With PBEsol, we obtain for Ge<sub>3</sub>Nb<sub>4</sub>V (I4/mcm, no. 140) a stiffness matrix element C33 of 353.1 GPa, a stiffness matrix element C44 of 89.57 GPa, a Poisson's ratio (Voigt–Reuss–Hill average) of 0.266, an aggregate compressional wave velocity V<sub>P</sub> of 6.359 km s⁻¹, a polycrystalline shear wave velocity of 3.592 km s⁻¹ and an elastic Debye temperature θ<sub>D</sub> of 475.2 K.
Calculations on the (11-20) surface of CaCuPdZn (R3m, no. 160) (4.3 Å film) with r2SCAN yield an E<sub>vac</sub> − E<sub>F</sub> of 3.95 eV.